Computed values

- CaGa4 [I4/mmm], Na substituting for Ca, 1 in 9: r²SCAN+SOC (remark: doubtful) density of states within about 0.4 eV of the Fermi energy 0.229 states/eV per atom